GaIn3AsPSb2 in Cm, #8 | r2SCAN+SOC | formation energy referenced to the Cm phases of In3GaAs2Sb2 and In3GaP2Sb2 -0.754 meV per atom